Computed values

monoclinic Na<sub>2</sub>Cs<sub>2</sub>P<sub>2</sub>Se<sub>6</sub> [C2/m] was studied in r2SCAN+rVV10, where its computed energy gap equals 1.71 eV.
Within HSE06, IrHCl6 [No. 12] is found to have a computed energy gap of 0.72 eV.
Within HSE06, Tb2NiAs2 [No. 194] (remark: 4f levels left out) is found to have a computed energy gap of 0.00 eV.
Within r2SCAN, trigonal PtIr<sub>2</sub>Mg<sub>6</sub> [P-3m1] is found to have a computed energy gap of 0.00 eV.
orthorhombic YbRb<sub>5</sub>O<sub>4</sub> [Pmmn] was studied in HSE06, where its computed energy gap equals 3.02 eV.
Within r2SCAN+U, cubic PuYRb<sub>2</sub>O<sub>6</sub> [Fm-3m] is found to have a computed energy gap of 2.14 eV.
monoclinic FeCuAgO<sub>4</sub> [C2/m] was studied in r2SCAN+U, where its computed energy gap equals 0.30 eV.
Within HSE06, monoclinic As<sub>2</sub>TeSe<sub>2</sub> [C2/m] is found to have a computed energy gap of 1.00 eV. When As2TeSe2 (amorphous) is measured, the optical gap is 1.0 eV (298 K, glass; edge at 15% transmission, 0.178 cm thick (absorption about 8 cm-1), optical transmission).
Within HSE06, monoclinic KFrSe<sub>5</sub> [Cm] is found to have a computed energy gap of 1.75 eV.
monoclinic C<sub>5</sub>H<sub>2</sub>F<sub>2</sub>N<sub>2</sub>O<sub>3</sub> [P2<sub>1</sub>/c] was studied in HSE06, where its computed energy gap equals 3.03 eV.
Ag2AlGeTe4 [Pmn21] was studied in HSE06, where its computed energy gap equals 0.00 eV.
CuSbF6 [P-31c] was studied in HSE06, where its computed energy gap equals 0.86 eV.
orthorhombic Nb<sub>2</sub>Cs<sub>5</sub>S<sub>4</sub>Br<sub>9</sub> [Immm] was studied in HSE06, where its computed energy gap equals 2.77 eV.
monoclinic Ba<sub>5</sub>Sb<sub>2</sub>O<sub>2</sub> [C2/m] was studied in r2SCAN+rVV10, where its computed energy gap equals 1.30 eV.
Within r2SCAN, CaPdCuZn [R3m] is found to have a computed energy gap of 0.00 eV.
Cs2Cu2AuI6 [C2/m] was studied in HSE06, where its computed energy gap equals 0.66 eV.
monoclinic Ba<sub>8</sub>PN<sub>2</sub> [C2/m] was studied in r2SCAN+rVV10, where its computed energy gap equals 0.00 eV.
Within HSE06, cubic Mn<sub>7</sub>CuLa<sub>8</sub>O<sub>24</sub> [Pm-3m] is found to have a computed energy gap of 0.00 eV.
orthorhombic bromine (Br) [Cmce] was studied in HSE06, where its computed energy gap equals 2.51 eV.
UBr4Cl [No. 2] was studied in HSE06, where its computed energy gap equals 2.65 eV.
cubic CuCo<sub>6</sub>La<sub>12</sub> [Im-3] was studied in r2SCAN, where its computed energy gap equals 0.00 eV.
Within r2SCAN, Pd15Cu4In [P4/mmm] is found to have a computed energy gap of 0.00 eV.
Cr2MnFe [F-43m] was studied in r2SCAN, where its computed energy gap equals 0.00 eV.
Within r2SCAN, YPt2Ga2 [I4/mmm] is found to have a computed energy gap of 0.00 eV.
triclinic C<sub>10</sub>H<sub>12</sub>CoN<sub>2</sub>O<sub>8</sub>P<sub>2</sub> [P-1] was studied in r2SCAN+rVV10, where its computed energy gap equals 1.97 eV.
Within HSE06, monoclinic NiNbS<sub>2</sub> [P2<sub>1</sub>/c] is found to have a computed energy gap of 0.00 eV.
C12H8CdN2O3S2 [P-1] was studied in r2SCAN+rVV10, where its computed energy gap equals 2.59 eV.
RbKReF6 [P-31c] was studied in HSE06, where its computed energy gap equals 4.12 eV.
rhombohedral IrAgK<sub>2</sub>Br<sub>6</sub> [R-3] was studied in HSE06, where its computed energy gap equals 2.15 eV.
Within HSE06, rhombohedral Fe<sub>3</sub>NbP<sub>6</sub>O<sub>24</sub> [R3] is found to have a computed energy gap of 0.00 eV.
Within r2SCAN+rVV10, Cs2P [P-1] is found to have a computed energy gap of 0.00 eV.
monoclinic OsInLi<sub>4</sub>O<sub>6</sub> [C2] was studied in HSE06, where its computed energy gap equals 2.76 eV.